The (010) surface of GaAuCu₂ (Pmmn, no. 59) (outermost layer half a plane of Cu, subsurface AuGa) was studied in r2SCAN, where its half the trace of the surface stress tensor (tensile positive) equals 0.7 N/m. Within r2SCAN, the (112) surface of Sn₂Zn₂Ba (P4/nmm, no. 129) (outermost layer ZnSn, subsurface Ba₂Zn₂Sn₂) is found to have a half the trace of the surface stress tensor (tensile positive) of 0.8 N/m. The (10-10) surface of NiGdP (P6₃/mmc, no. 194) (outermost layer half a plane of Gd, subsurface NiP) was studied in r2SCAN, where its half the trace of the surface stress tensor (tensile positive) equals -0.1 N/m. Within r2SCAN, the (100) surface of Ir₂Gd₅ (C2/c, no. 15) (outermost layer Gd, subsurface Ir) is found to have a half the trace of the surface stress tensor (tensile positive) of 0.9 N/m. Within r2SCAN, the (001) surface of TaBa₂O₄ (I4/mmm, no. 139) (outermost layer BaO, subsurface TaO₂) is found to have a half the trace of the surface stress tensor (tensile positive) of 1.2 N/m. Within r2SCAN, the (20-1) surface of Sr₃Ge₂N₂ (P2₁/m, no. 11) (outermost layer Sr, subsurface Sr and Ge) is found to have a half the trace of the surface stress tensor (tensile positive) of 0.3 N/m. The (110) surface of cubic Laves phase Pt₂Ho (outermost layer half a plane of Pt, subsurface HoPt) was studied in r2SCAN, where its half the trace of the surface stress tensor (tensile positive) equals 0.4 N/m. The (110) surface of In₂GeSe₄ (C2/m, no. 12) (outermost layer half a plane of Ge, subsurface Se) was studied in r2SCAN+rVV10, where its half the trace of the surface stress tensor (tensile positive) equals 0.1 N/m.